Computed values

Within AM05, KMg$_4$Bi$_3$ (P4/mmm) is found to have a volume of 32.2 Å³ per atom.

CaZnO$_2$ (P$\bar{4}$m2) was studied in r2SCAN, where its formation energy equals -2.27 eV/atom.